Task: estimate the r2SCAN+rVV10 result for the ligand transfer Cl* + HCOOH → HCOO* + HCl, which hands HCOO to a top Co atom (originally bonded to 5 Cl) on (10-14) surface of CoCl2 (lateral cell area of 1.49 nm²) (remark: not checked against measurements).
Answer: adsorption energy before reaction (negative if bound) -0.92 eV, reaction energy (from the separated reactants to the separated products) 0.33 eV, reaction energy (from the separated reactants to the adsorbed products, before desorption) -0.02 eV, desorption energy of the gaseous product 0.34 eV and reaction energy (from the separated reactants to the separated products, in the surface's lowest form found) 0.15 eV

Q: What does RPBE//r2SCAN+rVV10 give for the etch step (*O)Si(CH3)3 + HCl(g) → (*O)SiCl(CH3)2 + CH4(g) (HCl replacing CH3) on α-cristobalite SiO2(101) with 2.4 OSiMe3 and 2.4 OH per nm² (1.63 nm² cell) (remark: not checked against measurements)?
A: The adsorption energy before reaction (negative if bound) is 0.10 eV, the reaction energy (from the separated reactants to the separated products) is -1.18 eV, the reaction energy (from the separated reactants to the adsorbed products, before desorption) is -0.85 eV and the desorption energy of the gaseous product is -0.33 eV.

Q: What does rev-vdW-DF2//r2SCAN+rVV10 give for the reaction SiH4(g) + Cl* → SiH3* + HCl(g) (exchange with a surface group; the two bonds swap partners) at a surface Si atom on chlorine-covered silicon (110) surface (1.25 nm² slab cell) (remark: not checked against measurements; includes the strain of a crowded layer)?
A: The adsorption energy before reaction (negative if bound) is -0.16 eV, the reaction energy (from the separated reactants to the separated products) is 0.59 eV, the reaction energy (from the separated reactants to the adsorbed products, before desorption) is 0.41 eV and the desorption energy of the gaseous product is 0.18 eV.

Task: estimate the RPBE//r2SCAN+rVV10 result for the reaction N-SiH2(NEt2)* + N → N-SiH2(NEtCHMe)* + NH (hydrogen abstraction by a radical; following N-H* + SiH2(NEt2)2 → N-SiH2(NEt2)* + HNEt2; the grafted Si is bonded to one NH of the surface) on (0001)-oriented beta-Si3N4 with surface concentrations of 6.0 NH2/nm2 and 6.0 NH/nm2 (periodic cell with a 1.50 nm² cross section) (remark: not checked against measurements; no other adsorption site was searched).
Answer: adsorption energy before reaction (negative if bound) -0.03 eV

Q: What does RPBE//r2SCAN+rVV10 give for the etch step CHF3(g) → CHF2 (on 1 Hf and 1 O) + F (on 2 Hf) (CHF3 breaking its C-F bond) on bare monoclinic HfO2(001) (1.06 nm² cell) (remark: not checked against measurements; the surface is metastable, as it has a lower form)?
A: The adsorption energy before reaction (negative if bound) is 0.14 eV and the reaction energy (from the separated reactants to the product) is -1.84 eV.

Q: What does RPBE//r2SCAN+rVV10 give for the reaction GeH4(g) + Cl* → H* + GeH3Cl(g) (exchange with a surface group; the two bonds swap partners) at a surface Ge atom next to Ge on Cl-covered Si(001)-2×1 (2.36 nm² cell) (remark: not checked against measurements)?
A: The adsorption energy before reaction (negative if bound) is 0.08 eV, the reaction energy (from the separated reactants to the separated products) is -0.17 eV, the reaction energy (from the separated reactants to the adsorbed products, before desorption) is 0.87 eV and the desorption energy of the gaseous product is -1.03 eV.

Q: What does r2SCAN+rVV10 give for the etch step (*Ge)(*GeH)GeF2 + HCl(g) → (*Ge)GeClF2 + *GeH2 (HCl breaking the Ge-Ge chain bond; once the site has reacted with 1 HF) on Ge(110), with one H on each top Ge atom (1.36 nm² cell) (remark: not checked against measurements)?
A: The adsorption energy before reaction (negative if bound) is -0.29 eV, the reaction energy (from the separated reactants to the product) is 0.31 eV and the reaction energy (from the separated reactants to the product, at the best site found) is 0.04 eV.

Task: estimate the RPBE//r2SCAN+rVV10 result for the etch step CH3F(g) → CH3 (on 1 O) + F (on 1 W) (CH3F breaking its C-F bond) on bare monoclinic WO3(001) (1.08 nm² cell) (remark: not checked against measurements).
Answer: adsorption energy before reaction (negative if bound) 0.01 eV and reaction energy (from the separated reactants to the product) 0.23 eV